| compound | space group | system | theory | surface formation energy [J/m^2] |
|---|---|---|---|---|
| PdHgP2O7 | C2/c, monoclinic | (1 0 0)-oriented surface | DFT (r2SCAN) | 0.53 |